Calculated properties

Q: What does HSE06 on r²SCAN geometries give for an H atom (no metal; nearest O at 2.38 and 2.60 Å) with the most spin in its sphere at interstitial H (charge 0; as unbonded H; nearest metals Ga at 2.6 Å, Ga at 2.9 Å, Ga at 2.9 Å, Ga at 2.9 Å and Ga at 3.0 Å) in amorphous-phase Ga$_2$O$_3$ (remark: a learned potential made the glass; the structure isn't a minimum in HSE06; this form is never the stable one in HSE06)?
A: The net s spin on the atom (in its PAW sphere) is 0.369 electrons.

Q: What does harmonic transition-state theory on rev-vdW-DF2 give for dissociation of adsorbed WO$_2$I$_2$ into WO$_2$I* and I* on Si-terminated t-WSi$_2$(112) (tetragonal) (remark: this method missed its lab check on barriers; the surface itself rearranges; the saddle is mainly another motion than the bond's breaking)?
A: The log10 of the forward rate constant in s⁻¹ (200 °C) is 11.1, the log10 of the forward rate constant in s⁻¹ (300 °C) is 11.3 and the log10 of the forward rate constant in s⁻¹ (400 °C) is 11.5.

Q: What does r²SCAN+rVV10 give for the reaction Al* + 3 F* + 3 SiCl4(g) → Al vacancy + AlCl3(g) + 3 SiFCl3(g) at a top Al atom (originally bonded to 5 F) on α-AlF$_3$(01$\bar{1}$2) at its fivefold-coordinated site (1.92 nm² cell) (remark: this method missed its lab check on which materials etch)?
A: The overall reaction energy per atom removed is 4.74 eV.

Task: estimate the r2SCAN result for the bcc Mo(110) / 7.2 O atoms per nm² / hcp Ru(0001) junction (listed from the bottom up, matched at 14:15 surface cells, strained by up to 1.4%, each crystal's close-packed rows turned from the last one's by 11°) (remark: this method missed its lab check; an idealized interface).
Answer: work of separation (at the weakest cut) 2.77 J/m²

Task: estimate the r2SCAN result for an In atom (bonded to 5 O; 3.92 Å from the defect) at interstitial H (charge +1; as a hydroxyl; nearest metals Zn at 2.2 Å, In at 2.5 Å, In at 2.6 Å, Ga at 2.6 Å and In at 2.7 Å) in amorphous InGaZnO4 (remark: not checked against measurements; a learned potential made the glass; without the cell's charged background, about 0.2 eV higher per unit of positive charge; with the core hole its sign may differ).
Answer: initial-state In 1s binding-energy shift (relative to its element's mean in the defect-free film) -0.11 eV and initial-state In 1s binding-energy shift (relative to the same atom without the defect) 0.07 eV

Q: What does r²SCAN+rVV10//rev-vdW-DF2 give for the reaction Cu(hfac)(cod)* + H* → Cu(cod)* + Hhfac* on Al-terminated θ-CuAl2(001) (Hhfac: hexafluoroacetylacetone (enol), cod: 1,5-cyclooctadiene, hfac: hexafluoroacetylacetonate) (remark: the same calculation in rev-vdW-DF2 missed its lab check; a bond is so stretched that an adsorbate may be little more than its pieces; the barrier may be far too high, as the path may not begin at the reactant's lowest pose; only an estimate, as no saddle converged)?
A: The activation barrier from the separately adsorbed reactants is 0.54 eV.

Q: What does ωB97M-V//ωB97X-D3(BJ) give for the gas-phase dissociation NbCl4(SMe)⁻ → NbCl4⁻ + SMe (remark: not checked against measurements; far from the other functionals)?
A: The dissociation energy at 0 K is 2.44 eV.

Q: What does ωB97M-V//ωB97X-D3(BJ) give for the gas-phase dissociative ionization e⁻ + [AlI3]2 → AlI3⁺ + AlI3 + 2 e⁻ (remark: not checked against measurements)?
A: The thermochemical threshold energy at 0 K is 10.51 eV.

Task: estimate the ωB97X-D3(BJ) result for the transition state of the gas-phase protolysis Mo(CH2CHCH2)Cp(CO)2 + HCOOH → Mo(HCOO)Cp(CO)2 + CH3CHCH2 (singlet path).
Answer: Mo-C distance (breaking bond) 2.16 Å, Mo-C Mayer bond order (breaking bond) 1.78, H-O distance (breaking bond) 1.58 Å, H-O Mayer bond order (breaking bond) 0.22, Mo-O distance (forming bond) 3.45 Å and Mo-O Mayer bond order (forming bond) 0.07

Q: What does r²SCAN on HSE06 geometries give for an interstitial Re atom in silicon-I (charge 0, spin 1/2, about D2 symmetry, nucleus: Si with 4 Si at 2.35 to 2.36 Å, 5.95 Å from the atom with the most spin, mean of 4 alike) (remark: sensitive to the k-mesh; the isotropic part lacks core polarization)?
A: The isotropic ²⁹Si hyperfine coupling a is -16.3 MHz and the axial ²⁹Si hyperfine coupling b (A∥ = a + 2b) is -0.91 MHz.

Q: What does HISS give for an O-site vacancy in monoclinic hafnium oxide (on the O site with 4 Hf neighbours at a mean 2.20 Å, net spin 0 μB at charge 0 and 1 μB at charge -1)?
A: The mass-weighted displacement ΔQ between the charge states (0/-1) is 2.35 amu^½ Å and the largest displacement of an atom between the charge states (0/-1) is 0.10 Å.

Q: What does DLPNO-CCSD(T)/CBS//B3LYP-D4 plus ωB97M-V/SMD solvation with no outer waters give for the substitution step from [MoO$_2$(OH)$_2$(H$_2$O)] + C$_3$H$_6$O$_3$ to [MoO$_2$(C$_3$H$_5$O$_3$)(OH)(H$_2$O)] + H$_2$O in water (ligand, in any protonation state: L-lactate) (remark: not checked against measurements, and ωB97M-V/SMD's mean absolute error on binding constants is 8.1 log units)?
A: The log10 of the equilibrium constant at 25 °C is 2.5.

Q: What does r²SCAN+rVV10 give for the reaction Hf(NEtMe)4 → Hf(NEtMe)3* + NEtMe* (Hf(NEtMe)4 = tetrakis(ethylmethylamido)hafnium) on clean Cu(100) surface (1.01 nm² cell) (remark: crowded by its periodic images)?
A: The Hf-N distance at the transition state (a bond that the reaction breaks) is 2.64 Å, the lower bound on the transition state's imaginary frequency is 27 cm-1 and the zero-point correction to the transition-state energy (relative to the separated reactants) is 0.02 eV.

Task: estimate the PW6B95-D3(BJ)//ωB97X-D3(BJ) result for the gas-phase protolysis SiH2Cl2 + HCOOH → SiHCl2OCHO + H2.
Answer: reaction enthalpy at 298 K -77.9 kJ/mol

Q: What does harmonic transition-state theory on optB88-vdW//rev-vdW-DF2 give for the elementary step SiH$_3$F* → SiH$_2$F* + H* on the Si-terminated (011) surface of PtSi (axes b < a < c) (remark: the same calculation in rev-vdW-DF2 missed its lab check on barriers)?
A: The log10 of the forward rate constant in s⁻¹ (200 °C) is 6.9, the log10 of the forward rate constant in s⁻¹ (300 °C) is 7.7, the log10 of the forward rate constant in s⁻¹ (400 °C) is 8.3, the log10 of the backward rate constant in s⁻¹ (300 °C, per site at unit coverages) is -1.8 and the log10 of the reaction probability per collision from the gas (300 °C) is -4.5.

Task: estimate the HSE06 result for SrCu (space group P63/mmc) (r2SCAN structure) (remark: without dispersion, so weakly bound layers or chains may lie too far apart).
Answer: ballistic conductance per area (across the (0001) plane) 0.342 ×10¹⁵ S/m², ballistic conductance per area (across the (10-10) plane) 0.363 ×10¹⁵ S/m², ballistic conductance per area (across the (11-20) plane) 0.360 ×10¹⁵ S/m² and ballistic conductance per area (across the (10-11) plane) 0.370 ×10¹⁵ S/m²

Q: What does r²SCAN on r²SCAN+rVV10 geometries give for a surface Si atom (bonded to 4 O, and to O of the adsorbate; 1.5 Å below the adsorbate-free surface's top heavy atom) beside intact adsorbed CF3COOH on dried amorphous SiO2, with strained, exposed Si and 1.4 free OH per nm² (coverage 0.69 per nm²) (remark: one small patch, and a learned potential made the glass; the surface is metastable, as it has a lower form; at best metastable, as a reacted form is lower)?
A: The Bader charge of Si (ground state) is 3.23 e and the Bader charge of Si (with the core hole, counting its charge) is 3.35 e.

Q: What does ωB97M-V//r²SCAN+rVV10 give for hexafluoroacetylacetone (enol) adsorbed on hydroxylated α-Al2O3(0001), with 15.3 bridging OH per nm² (coverage 0.73 per nm², intact) (remark: not checked against measurements; at best metastable, as a reacted form is lower in r2SCAN+rVV10)?
A: The adsorption energy (negative if bound) is -0.89 eV.

Task: estimate the HSE06-D3(BJ)//r²SCAN+rVV10 result for the etch step *Sr + *OH + HCl(g) → *Sr-Cl + H2O(g) (HCl turning OH into H2O, with its Cl going to Sr; once the site has reacted with 1 HCl) on clean SrO-terminated (001) surface of tetragonal SrTiO$_3$ (1.21 nm² cell) (remark: not checked against measurements; a barrierless path may exist; a higher saddle may lie on the way; the saddle covers only a later part of the step).
Answer: activation barrier (from the adsorbed state) 0.25 eV, transition-state energy (relative to the separated reactants) -0.47 eV and overall barrier (largest rise from any state to a later one, desorption included) 1.04 eV

Q: What does LC-ωPBE + transition-state theory with a kT/h prefactor give for an N dangling bond (backed by two Si) near the interface of Si3N4 on the polar faces of GaN (3.3 Å into the amorphous Si3N4 from interface 2, the N face, (000-1), of GaN against Si3N4, total charge 0, reaction: N• + H2 → N-H + H) (remark: one path at one site in one model; the released atom ends up bonded, not free; more than one step, with one saddle converged; not checked against measurements)?
A: The log10 of the zero-point-corrected forward rate per second (at 125 °C) is 6.6 and the log10 of the zero-point-corrected forward rate per second (at 400 °C) is 9.4.

Task: estimate the rev-vdW-DF2 result for an antiparallel bilayer of PtSe2 midway between AbC AcB and AbC BaC stacking (under a vertical pressure of 2 GPa, sites lettered from the bottom, anions in capitals) (remark: not checked against measurements; sensitive to the choice of valence shells).
Answer: energy (enthalpy) relative to AbC AcB stacking 50.60 meV per unit cell and interlayer spacing between the facing atomic planes 2.722 Å

Task: estimate the harmonic transition-state theory on optB88-vdW//rev-vdW-DF2 result for the reaction CHCHC(O)CCHC* → CCHC(O)CCHC* + H* on Mo(110) (remark: the same calculation in rev-vdW-DF2 missed its lab check on barriers).
Answer: log10 of the forward rate constant in s⁻¹ (200 °C) 4.5, log10 of the forward rate constant in s⁻¹ (300 °C) 6.1, log10 of the forward rate constant in s⁻¹ (400 °C) 7.1 and log10 of the backward rate constant in s⁻¹ (300 °C, per site at unit coverages) 3.5

Q: What does HSE06 on r²SCAN geometries give for InGaZnO$_4$ (R3m) containing 3.1×10²¹ cm⁻³ of Hf_Zn defects (25% of Zn sites) (crystal with Ga and Zn in separate layers, periodic array of neutral dopants, at the undoped r2SCAN lattice, no spin-orbit coupling) (remark: this method missed its lab check)?
A: The rise of the absorption edge (undoped host with as many electrons in rigid bands) is 2.753 eV, the optical effective mass (undoped host with as many electrons in rigid bands) is 0.764 m_e and the unscreened plasma energy (undoped host with as many electrons in rigid bands) is 3.33 eV.

Task: estimate the RPBE//rev-vdW-DF2 result for RuCl2(CO)2* dissociation into RuCl2(CO)* and CO* on O-precovered Ru(0001) (9.8 O/nm²) (1.02 nm² surface supercell) (remark: the layer rearranges into a higher form than its reference, and a lower one may exist; the barrier may be too high, as the path starts above the reactants' lowest state).
Answer: reverse activation barrier from the separately adsorbed products 0.98 eV

Task: estimate the HSE06 on r²SCAN+rVV10 geometries result for a free-standing (001) film of 6 cation layers cut from polar orthorhombic (Pca21) ZrO2 (polar axis c, with 1 × (OH⁻ added on the positive face and H⁺ added on the negative face) per 27 Å² cell) (remark: not checked against measurements; sensitive to the arrangement of H).
Answer: vacuum level at the polarization's positive face minus that at its negative face 0.02 eV

Task: estimate the CCSD(T)//ωB97X-D3(BJ) result for the dissociative attachment process e + SiClBr$_2$I → Cl⁻ + SiBr$_2$I in the gas phase (remark: not checked against measurements).
Answer: thermochemical threshold energy at 0 K 0.90 eV

Task: estimate the transition-state theory on rev-vdW-DF2//r²SCAN+rVV10 result for the reaction SiH3Cl(g) → SiH2Cl* + H* (dissociative adsorption) at neighbouring atoms of two dimers in one row (bare Ge and bare Ge) on clean Si(001)-(2×1) (2.36 nm² cell) (remark: r2SCAN+rVV10 missed its lab check on barriers; a state with two lone dangling bonds may have a lower, spin-polarized form).
Answer: log10 of the rate constant of crossing the barrier in s⁻¹ (from the adsorbed state, 800 °C) 9.4 and log10 of the rate constant of crossing the barrier in s⁻¹ (from the adsorbed state, 1000 °C) 9.7

Q: What does r2SCAN give for a pair made of C incorporated on the N sublattice and a N-site vacancy in β-silicon nitride (charge 0, Cs symmetry)?
A: The bond length C-Si (the shortest at the defect) is 1.681 Å and the net spin moment is 0 μB.

Q: What does PBE0-D3(BJ) give for the gas-phase reaction InH2(NH2) → InH(NH2) + H (remark: not checked against measurements)?
A: The bond dissociation enthalpy at 298 K is 290.5 kJ/mol and the reaction entropy at 298 K and 1 bar is 116 J/(mol K).

Task: estimate the rev-vdW-DF2 result for adsorbed TiBr$_3$ on Al-terminated Al$_3$Ti(110) (remark: this method missed its lab check on binding energies; the program warned about an electronic state).
Answer: harmonic free energy of adsorption at 10 Pa (200 °C) -1.35 eV, harmonic free energy of adsorption at 10 Pa (300 °C) -1.07 eV and harmonic free energy of adsorption at 10 Pa (400 °C) -0.79 eV

Q: What does r²SCAN+rVV10 give for the reaction Si2H5* → SiH* + SiH4(g) (elimination from an adsorbed fragment; the group's SiH3 leaves with one of its own H atoms) at the two atoms of one dimer (Ge-Si2H5 and Ge-H) on H/Ge(001)-(2×1), H-covered everywhere but the reaction site (2.56 nm² cell) (remark: not checked against measurements)?
A: The reaction energy (to the separated products) is 1.99 eV, the reaction energy (to the adsorbed products, before desorption) is 1.75 eV and the desorption energy of the gaseous product is 0.24 eV.

Task: estimate the r²SCAN+rVV10 result for diffusion of the Co self-interstitial in bulk B20 CoSi (remark: the same calculation in r2SCAN missed its lab check; not relaxed in its magnetic state).
Answer: migration barrier 1.41 eV